We ran sX-LDA on tetragonal rutile vanadium dioxide and found that its largest atomic spin magnetic moment is 1.172 μ_B.